YNiRuIrPdZn (P3m1) was studied in DFT-r2SCAN, where its volume per atom equals 15.8 Å³ per atom.